Computed values

## calcium (Ca) (space group Im-3m, No. 229)
WC results
density of states within about 0.2 eV of the Fermi level: 1.553 states/eV per atom
mean Fermi velocity: 3.022 10⁵ m/s

## Ag2 Cu1 Sn1 (space group Pmm2, No. 25)
PW91 results
density of states within about 0.2 eV of the Fermi level: 0.260 states/eV per atom

## B4 Fe3 Mn1 (space group Pm, No. 6)
GGA-PBE results
density of states within about 0.2 eV of the Fermi level: 0.615 states/eV per atom
spin polarisation near the Fermi level: -65.58 %
largest spin moment on one atom: 1.731 μB

## diantimony trioxide (Sb2O3) (space group P42/mcm, No. 132)
rSCAN results
remark: doubtful
density of states within about 0.2 eV of the Fermi level: 0.059 states/eV per atom

## Al1 Ga3 N2 P2 (space group P3m1, No. 156), under biaxial strain of +1% in the (11-20) plane
GGA-PBEsol results
density of states within about 0.2 eV of the Fermi level: 0.092 states/eV per atom
energy relative to the unstrained cell: 1.860 meV/atom
mean in-plane stress, positive in tension: 2.034 GPa

## Cu1 O1 Te1 Y1 (space group P3m1, No. 156)
LAK results
density of states within about 0.2 eV of the Fermi level: 0.146 states/eV per atom

## TaMoS4 (space group P-6m2)
GGA-PBE results
density of states within about 0.2 eV of the Fermi level: 0.387 states/eV per atom

## ZrSb2 (space group Fddd)
GGA-PBE results
density of states within about 0.2 eV of the Fermi level: 0.670 states/eV per atom

## Sn2GePb (space group P3m1), -3% uniaxial strain along [0001]
GGA-PBE results
density of states within about 0.2 eV of the Fermi level: 0.170 states/eV per atom
mean Fermi velocity: 3.928 10⁵ m/s

## gallium(III) arsenide (GaAs) (space group P63/mmc, No. 194)
WC results
density of states within about 0.2 eV of the Fermi level: 0.447 states/eV per atom
mean Fermi velocity: 8.575 10⁵ m/s

## MnP-type nickel monosilicide
rSCAN results
density of states within about 0.2 eV of the Fermi level: 0.245 states/eV per atom

## B3 Ir2 (space group C2/m, No. 12), under uniaxial strain of +1.5% in the [001] direction
MS2 results
density of states within about 0.2 eV of the Fermi level: 0.307 states/eV per atom